First-principles data

Crystal; Space group; System; Theory; Remark; Result
aqueous oxidation of the Si-Si bond of SiH(OH)-SiH2 in the ring SiH(OH)(SiH2)3 (a cluster model of amorphous silicon) by H2O2; -; 3 more waters included explicitly, 1 mol dm⁻³ etchant, oxidation proceeds stepwise; DLPNO-CCSD(T)/CBS//B3LYP-D4 plus ωB97M-V/SMD solvation; this method missed its lab check; "ΔGRC relative to isolated reactants (T = 25 °C) 28.6 kJ mol⁻¹; Gibbs free energy change for forming the intermediate adduct from the separated reactants at 25 °C 70.4 kJ mol⁻¹; ΔG(TS2) vs. separated reactants (Si–O forming, Si–Si and O–O breaking, 4 H transfers, 25 °C) 84.2 kJ mol⁻¹; ΔGPC relative to isolated reactants (T = 25 °C) -539.7 kJ mol⁻¹"
MgZn3Se4; P-43m; Na on Mg's site, an ordered alloy; DFT-r2SCAN; -; "number of unpaired electrons per defect of charge 0 1; number of unpaired electrons per defect of charge -1 0.0"
3R-MoS₂; -; vanadium-for-Mo substitution, under the most favourable growth conditions for the dopant, Δμ_V = -3.09 eV and Δμ_Mo = -2.86 eV relative to the elemental phases; r2SCAN+rVV10 with HSE06 band edges; not checked against measurements; "defect formation energy at the valence band maximum (q = -1) 0.41 eV; ΔHf (EF = E_VBM + Eg/2) -0.30 eV"
N(CH₃)₂ detachment step on Al–Ru-terminated RuAl(110) (Al(N(CH₃)₂)2(acac)* → Al(N(CH₃)₂)(acac)* + N(CH₃)₂*); -; acac: acetylacetonate; optB88-vdW//rev-vdW-DF2; the same calculation in rev-vdW-DF2 missed its lab check; "forward barrier Ea,fwd, referenced to the adsorbed reactant 0.90 eV; Ea,app (from the gas-phase reactant) -1.98 eV"
HfO₂; Pca2₁; Al–Sc defect pair (Al(Hf)–Sc(Hf)), charge -1, spin 1/2, about C1 symmetry, nucleus: Hf with 7 O at 2.05 to 2.25 Å, 3.61 Å from the atom with the most spin; DFT-HSE06; "this charge is never the stable one; the electron may be partly the host's own; the isotropic part lacks core polarization"; "isotropic hyperfine coupling constant of ¹⁷⁷Hf -6.58 MHz; dipolar ¹⁷⁷Hf hyperfine coupling constant T (A∥ = a_iso + 2T) 0.23 MHz"
amorphous 1:1:2 indium-gallium-zinc oxide; -; metal with a share of the trapped electrons at an O vacancy (charge 0); r2SCAN ΔSCF; "not checked against measurements; a learned potential made the glass; some sites may ionize in a larger cell; some sites aren't minima in HSE06; some sites include a lasting rearrangement of the glass"; "site-averaged In 3d CLS (17 In sites, site BE minus mean In BE in the defect-free film) -0.27 eV; min. ΔBE(In 3d) (17 In sites, vs. mean In BE of the defect-free film) -0.76 eV; In 3d core-level binding energy shift relative to the In average in the defect-free film (maximum over 17 sites where the atom is In) -0.05 eV; 1σ spread of the In 3d core-level binding-energy shift over 17 sites where that atom is In 0.20 eV; In 3d core-level shift (CLS) averaged over the 12 sites with 4 O as bonded neighbours and referenced to the mean In binding energy in the defect-free film -0.29 eV; In 3d core-level shift (CLS) averaged over the 3 sites with 5 O as bonded neighbours and referenced to the mean In binding energy in the defect-free film -0.17 eV"
fcc Ir Σ9 (114)[11̄0] symmetrical tilt grain boundary containing O; -; replacing Ir, 3.19 solute atoms per nm²; PBEsol + Landauer transport; "the same calculation in r2SCAN missed its lab check on pure metals' clean boundaries; a lower structure may exist; may not be converged"; "solute-induced increase in specific grain boundary resistance 0.145 fΩ m²; AR 0.688 fΩ m²; average probability of electron reflection 58.7 %; Landauer–Büttiker conductance per unit area 0.8530 ×10¹⁵ S/m²"
transfer of one chlorine atom from AlCl₃* to the surface, leaving AlCl₂*, on Al/Rh-terminated RhAl(110) with Rh preadsorbed at an areal density of 15.8 nm⁻²; -; surface cell area 1.01 nm²; rev-vdW-DF2; this method missed its lab check on clean surfaces' barriers; Ea,app (from the gas-phase reactant) -2.31 eV
beta-Ga2O3; C2/m; Ir on Ga's site, charge +2, spin 1, on the Ga site with 6 O at a mean 2.00 Å, about Cs symmetry, nucleus: Ga with 6 O at 1.90 to 2.21 Å, 3.17 Å from the atom with the most spin, mean of 2 alike; PBEsol on HSE06 geometries; the isotropic part lacks core polarization; "Fermi contact term for ⁶⁹Ga 25.3 MHz; ⁶⁹Ga anisotropic hyperfine parameter b (A∥ = a + 2b) 1.62 MHz"
amorphous phase of GeS₂; -; one H2O molecule; transition-state theory on PBE0-D3(BJ) on r2SCAN+rVV10 geometries; "not checked against measurements; a learned potential made the glass; may hold only below about 10^3 Pa; uncertain by an order of magnitude or more; a real film may be far more permeable; in some cells a lower path may be missing, or what the saddle joins is unconfirmed, or the barrier is only a lower bound for its path, or one of the path's saddles is unconfirmed, so the barrier may be too low, or the top is approximate, as no saddle converged"; log10 P (P in mol m⁻¹ s⁻¹ Pa⁻¹, dilute gas, 25 °C, median of 5 cells) -14.1
Ge(100) slab with F surface coverage of 3.1 atoms per square nanometre, built from the bare p(2×2) surface with buckled dimers; -; 1.28 nm² surface cell; r2SCAN+rVV10; this method missed its lab check on level shifts; "valence band maximum of the slab's upper half relative to vacuum -6.12 eV; conduction band edge of the slab's upper half on the absolute (vacuum) scale -5.38 eV"
Si dangling bond (backed by two Si and one O) with Sb in place of the Si near the interface of SiO2 on Si0.75Ge0.25(001) strained to Si; -; at a depth of 0.8 Å in the Si₀.₇₅Ge₀.₂₅ from interface 2; DFT-HSE06; "one site in one model; not checked against measurements"; passivation reaction energy (negative if exothermic) exchanging atoms with rhombohedral Sb and Si (Fermi level at mid-gap of Si0.75Ge0.25) 0.34 eV